{"compound": "BaHg2(AsO4)2", "space_group": "P-1", "method": "r2SCAN", "theoretical density [g/cm³]": 6.32, "formation energy ΔEcp relative to the most competing phases [meV atom⁻¹]": 12, "cohesive energy Ec [eV atom⁻¹]": 3.88}
{"compound": "PdGa", "space_group": "Pnma", "system": "treated as non-magnetic", "method": "r2SCAN", "theoretical density [g/cm³]": 9.35, "cohesive energy Ec [eV atom⁻¹]": 4.03, "total DOS at the Fermi energy [per eV per atom]": 0.388}
{"compound": "TaNbS4", "space_group": "Pmma", "method": "r2SCAN+rVV10", "theoretical density [g/cm³]": 5.68, "formation energy ΔEcp relative to the most competing phases [meV atom⁻¹]": -6}
{"compound": "YZr2Te3", "space_group": "Pmmn", "method": "r2SCAN+rVV10", "theoretical density [g/cm³]": 6.99, "formation energy ΔEcp relative to the most competing phases [meV atom⁻¹]": 186, "cohesive energy Ec [eV atom⁻¹]": 5.05, "total DOS at the Fermi energy [per eV per atom]": 0.15}